At the r2SCAN ΔSCF level, a Ga atom (neighbours O at 1.87, 1.90, 2.00 and 2.12 Å; H at 1.57 Å; nearest metal Ga at 3.00 Å; 1.57 Å from the defect) at interstitial H (charge -1; as H on metal; nearest metals Ga at 1.6 Å, Ga at 2.3 Å, Ga at 2.4 Å, Ga at 2.8 Å and Ga at 3.0 Å) in a-In-Ga-O (cation ratio In:Ga = 1:5) (remark: not checked against measurements; a learned potential made the glass; usually not the lowest form at this charge; without the cell's charged background, about 0.2 eV higher per unit of positive charge) shows a Ga 2p XPS binding energy shift vs. the mean over Ga atoms in the defect-free film of -0.46 eV.
At the DFT-HSE06 level, In on Si's site near the interface of amorphous SiO2 on amorphous InGaZnO4 (0.3 Å into the amorphous SiO2 from interface 2, at a site bonded to 4 O) (remark: one site in one model) shows a net spin polarization N↑ − N↓ in charge state -1 of 0.00 Bohr magnetons, a shortest bond distance from the In atom, to a neighbouring O, charge state -1 of 1.966 angstrom and an IAO charge on the indium atom (q = -1) of 1.28 e.
At the binary-encounter-Bethe (BEB) theory on G0W0 levels//ωB97X-D3(BJ) level, gaseous Mo(NtBu)Cl (name: (tert-butylimido)chloromolybdenum) (remark: not checked against measurements) shows an electron-impact total ionization cross section (TICS) at 10 eV of 0.358 Å², an electron-impact total ionization cross section (TICS) at 12 eV of 1.37 Å², an electron-impact total ionization cross section (TICS) at 15 eV of 4.15 Å², an electron-impact total ionization cross section (TICS) at 20 eV of 9.41 Å², an electron-impact total ionization cross section (TICS) at 30 eV of 16.5 Å² and an electron-impact total ionization cross section (TICS) at 50 eV of 21.9 Å².
At the PBE0-D3(BJ)//ωB97X-D3(BJ) level, RuCl2(CO)3 + SiH3N(CH3)2 → Ru(N(CH3)2)Cl(CO)3 + SiH3Cl (ligand exchange, gas phase) (remark: not checked against measurements) shows an enthalpy change of the reaction at 298 K of -5.4 kJ mol⁻¹.
According to ωB97M-V/SMD//B3LYP-D4, the aqueous cleavage of the Si-O bond of Si(OSiH3)2(O⁻)-OSiH3 (a cluster model of SiO2 in an alkali) by F⁻ (associative attack at 1 molar etchant, with 3 more water molecules included explicitly) (remark: this method missed its lab check; a structure keeps a stray imaginary mode; continuum solvation is poor at so high a charge) has a second-transition-state Gibbs free energy relative to the reactant asymptote, Si-O forms and Si-O breaks, 25 °C of 75.2 kJ mol⁻¹.
According to B3LYP-D4/C-PCM with no outer waters, aqueous [TiCl(OH)3(H2O)2]⁻ (distorted octahedral, doublet) has a r(O–H) for the most positive H of 0.971 angstrom, a vibrational zero-point energy of 227.2 kJ mol⁻¹ and a Ti coordination number of 6.
According to binary-encounter-Bethe (BEB) theory on G0W0 levels//ωB97X-D3(BJ), gaseous Ru(PH3) (name: (phosphine)ruthenium) (remark: not checked against measurements; G0W0's first level is far from the vertical ionization energy; a species has a lower, rearranged form) has a Maxwellian electron-impact ionization rate coefficient at Te = 2 eV of 2.3e-15 m³/s, a Maxwellian electron-impact ionization rate coefficient at Te = 3 eV of 1e-14 m³/s, a Maxwellian electron-impact ionization rate coefficient at Te = 5 eV of 4e-14 m³/s and a Maxwellian electron-impact ionization rate coefficient at Te = 10 eV of 1.4e-13 m³/s.
At the RPBE//r2SCAN+rVV10 level, the reaction HCl(g) → HCl(surface, split or whole) on HCl-dosed β-Si3N4(10-10) with 4.5 nm⁻² NH2 and 4.5 nm⁻² NH, at HCl coverage 0.8 nm⁻² (simulation cell with a 1.32 nm² cross-section parallel to the surface) (remark: not checked against measurements) shows a coverage-averaged reaction energy, 0 → this coverage of -1.00 eV.